{"formula": "HCl adsorbed on fluorinated bixbyite Y2O3(111), with 3.1 bridging F per nm²", "case": "coverage 0.52 per nm², intact", "xc": "RPA@PBEsol//r2SCAN+rVV10", "remark": "not checked against measurements; at best metastable, as a reacted form is lower in r2SCAN+rVV10", "adsorption energy (negative if bound) [eV]": -0.29}
{"formula": "atomic Cl surface species on the Si-terminated (110) face of Mo5Si3", "xc": "rev-vdW-DF2", "remark": "this method missed its lab check", "adsorption energy (negative if bound) [eV]": -3.89, "formation energy (against HCl(g) and H2(g)) [eV]": -1.61}
{"formula": "MoOBr3 adsorbed on the (110) facet of Mo3Si with Si as the terminating layer", "xc": "rev-vdW-DF2", "remark": "this method missed its lab check; some starts fell apart, so it may be short-lived", "adsorption energy (negative if bound) [eV]": -3.60, "formation energy (against Mo(s), HBr(g), H2O(g) and H2(g)) [eV]": -4.29}
{"formula": "SiH(NMe2)3 adsorbed on α-cristobalite SiO2(101) with 2.4 OSiMe3 and 2.4 OH per nm²", "case": "coverage 0.61 per nm², intact", "xc": "HSE06-D3//r2SCAN+rVV10", "remark": "not checked against measurements; distant slab atoms move, so it may depend on the cell's size; one of several forms of this termination", "adsorption energy (negative if bound) [eV]": -0.73}
{"formula": "clean InP(110) with adsorbed N2O", "case": "molecular adsorption, coverage 0.68 nm⁻²", "xc": "RPBE-D3//r2SCAN+rVV10", "remark": "the same calculation in r2SCAN+rVV10 missed its lab check; at best metastable, as a reacted form is lower in r2SCAN+rVV10", "adsorption energy (negative if bound) [eV]": -0.22}
{"formula": "Ru(EtCp)2 adsorbed on amorphous InGaZnO4 with 6.9 OH per nm²", "case": "molecular adsorption, coverage 0.86 nm⁻²", "xc": "r2SCAN+rVV10", "remark": "not checked against measurements; one small patch, and a learned potential made the glass; the surface is metastable, as it has a lower form", "adsorption energy (negative if bound) [eV]": -1.28}
{"formula": "AlCl3 on fluorinated anatase-phase TiO2(101) with terminal and bridging F densities of 5.2 and 5.2 nm⁻²", "case": "molecular adsorption, coverage 0.86 nm⁻²", "xc": "RPA@PBEsol//r2SCAN+rVV10", "remark": "not checked against measurements; counts from the monomer, though the vapour can be largely dimers", "adsorption energy (negative if bound) [eV]": -0.83}
{"formula": "MoO3 adsorbed on the Mo(321) surface", "xc": "optB88-vdW//rev-vdW-DF2", "remark": "the same calculation in rev-vdW-DF2 missed its lab check", "adsorption energy (negative if bound) [eV]": -7.35, "formation energy (against Mo(s), H2O(g) and H2(g)) [eV]": -4.62}
{"formula": "bromine adatom on a clean copper (111) surface", "case": "coverage of 1.14 × 10¹⁴ cm⁻²", "xc": "r2SCAN+rVV10", "remark": "this method missed its lab check", "adsorption energy (negative if bound) [eV]": -3.32, "adsorption energy (against half a free Br2 molecule) [eV]": -2.15}
{"formula": "WCl5 adsorption complex on clean W(110)", "case": "molecular adsorption, coverage 0.88 nm⁻²", "xc": "rev-vdW-DF2", "remark": "the same calculation in r2SCAN+rVV10 missed its lab check; at best metastable, as a reacted form is lower in r2SCAN+rVV10", "adsorption energy (negative if bound) [eV]": -5.37}
{"formula": "CH3CH2CH2CH3/NiAl(110) with mixed Al/Ni termination", "xc": "rev-vdW-DF2", "remark": "this method missed its lab check", "adsorption energy (negative if bound) [eV]": -0.35, "formation energy (against CH4(g) and H2(g)) [eV]": 1.60}
{"formula": "pyrrole adsorbed on bare RuO2(110)", "case": "coverage 0.85 per nm², intact", "xc": "r2SCAN+rVV10", "remark": "this method missed its lab check; the slab's magnetism is unchecked; the slab's magnetism is probably much exaggerated", "adsorption energy (negative if bound) [eV]": -2.02}
{"formula": "PF3 adsorbate on a hydroxylated α-Al2O3(0001) surface with a bridging OH coverage of 15.3 per nm²", "case": "molecular adsorption, coverage 0.73 nm⁻²", "xc": "RPBE-D3//r2SCAN+rVV10", "remark": "not checked against measurements", "adsorption energy (negative if bound) [eV]": -0.42}
{"formula": "Ni(iPr-dad)2 adsorbed on Ni/Si-terminated NiSi(111) precovered with 13.0 Si per nm²", "case": "1.54 nm² cell, iPr-dad: 1,4-diisopropyl-1,4-diazabutadiene", "xc": "r2SCAN+rVV10//rev-vdW-DF2", "remark": "the same calculation in rev-vdW-DF2 missed its lab check on clean surfaces; the search may have missed a lower arrangement of the layer", "adsorption energy (negative if bound) [eV]": -1.15}
{"formula": "H2 adsorbed on Al-terminated θ-CuAl2(001) precovered with 2.7 (Cp) per nm²", "case": "surface cell area 1.83 nm²", "xc": "optB88-vdW//rev-vdW-DF2", "remark": "the same calculation in rev-vdW-DF2 missed its lab check on clean surfaces", "adsorption energy (negative if bound) [eV]": -0.11}
{"formula": "AlHMe2 adsorbed on bare Si(100), with buckled dimers (p(2×2))", "case": "molecular adsorption, coverage 0.85 nm⁻²", "xc": "HSE06-D3//r2SCAN+rVV10", "remark": "the same calculation in r2SCAN+rVV10 missed its lab check; counts from the monomer, though the vapour can be largely dimers; at best metastable, as a reacted form is lower in r2SCAN+rVV10", "adsorption energy (negative if bound) [eV]": -1.62}
{"formula": "benzene adsorbed on hydroxylated monoclinic ZrO2(-111), with 4.5 bridging OH per nm²", "case": "molecular adsorption, coverage 0.75 nm⁻²", "xc": "rev-vdW-DF2//r2SCAN+rVV10", "remark": "not checked against measurements", "adsorption energy (negative if bound) [eV]": -0.63}
{"formula": "EtI adsorbed on amorphous Si3N4 with 4.3 NH2 and 4.3 NH per nm²", "case": "molecular adsorption, coverage 0.86 nm⁻²", "xc": "rev-vdW-DF2//r2SCAN+rVV10", "remark": "not checked against measurements; one small patch, and a learned potential made the glass; the surface is metastable, as it has a lower form", "adsorption energy (negative if bound) [eV]": -0.50}
{"formula": "NH3 adsorbed on the Ru(0001) surface", "xc": "RPBE//rev-vdW-DF2", "remark": "the same calculation in rev-vdW-DF2 missed its lab check", "adsorption energy (negative if bound) [eV]": -0.64}
{"formula": "CH4 adsorbed on bare Si0.5Ge0.5(100), with buckled dimers (p(2×2))", "case": "coverage 0.82 per nm², intact", "xc": "rev-vdW-DF2//r2SCAN+rVV10", "remark": "the same calculation in r2SCAN+rVV10 missed its lab check; one random arrangement of the alloy", "adsorption energy (negative if bound) [eV]": -0.17}
{"formula": "clean GaAs(110) with adsorbed HfCl4", "case": "molecular adsorption, coverage 0.74 nm⁻²", "xc": "ωB97M-V//r2SCAN+rVV10", "remark": "the same calculation in r2SCAN+rVV10 missed its lab check", "adsorption energy (negative if bound) [eV]": -1.28}
{"formula": "hexafluorobutadiene adsorbed on bare β-Ga2O3(010)", "case": "molecular adsorption, coverage 0.73 nm⁻²", "xc": "ωB97M-V//r2SCAN+rVV10", "remark": "not checked against measurements; the surface is metastable, as it has a lower form; at best metastable, as a reacted form is lower in r2SCAN+rVV10; a bond of the surface opens", "adsorption energy (negative if bound) [eV]": -3.11}
{"formula": "AlMe2Cl adsorbed on bare θ-TaN(0001), ending in Ta", "case": "molecular adsorption, coverage 1.12 nm⁻²", "xc": "rev-vdW-DF2", "remark": "the same calculation in r2SCAN+rVV10 missed its lab check; counts from the monomer, though the vapour can be largely dimers; the surface is metastable, as it has a lower form; at best metastable, as a reacted form is lower in r2SCAN+rVV10", "adsorption energy (negative if bound) [eV]": -2.25}
{"formula": "acetic acid adsorbed on hydroxylated monoclinic HfO2(-111), with 2.3 terminal OH and 2.3 bridging OH per nm²", "case": "molecular adsorption, coverage 0.76 nm⁻²", "xc": "ωB97M-V//r2SCAN+rVV10", "remark": "not checked against measurements; at best metastable, as a reacted form is lower in r2SCAN+rVV10", "adsorption energy (negative if bound) [eV]": -1.64}